formula, symmetry, system, measured, theory, valence band maximum below the vacuum level [eV]
W₃MoS₈, P6̄m2, "(0001) facet, S termination above W, S, S and Mo, from the bulk band edges", -, r2SCAN+rVV10, 5.31
β-Na₃AlH₆, Fm3̄m, "(100) facet, NaAlH₄ termination above H, from the bulk band edges", -, HSE06 hybrid DFT, 4.47
LiNO₃, R3̄c, "(101̄4) facet, O termination above LiNO, from the bulk band edges", -, r2SCAN meta-GGA, 7.62
SrCa3Te4, Cmmm, "(221) surface, ending in Ca2Te2 over SrCaTe2, from the bulk band edges", -, HSE06 hybrid DFT, 4.99
Mg4P6N12S, I-43m, "(211) surface, ending in half a plane of N over N, from the bulk band edges", -, r2SCAN meta-GGA, 6.60
N-Nb₂O₅, -, "(201̄) facet, O (out of NbO) termination above Nb (out of NbO₂), 2 O (out of NbO₂), Nb (out of NbO) and 2 O, from the bulk band edges", Nb2O5 (phase not stated): ionisation energy = 7.79 eV, HSE06 hybrid DFT, 6.92
tetragonal double perovskite Sr₂ZnWO₆, -, "(112) facet, 2 O termination above O, from the bulk band edges", -, r2SCAN meta-GGA, 6.56
Ba₃Hf₂TiO₉, P3̄m1, "(101̄0) facet, half a layer of O termination above BaHfO, 2 O and BaHfO, from the bulk band edges", -, r2SCAN meta-GGA, 6.45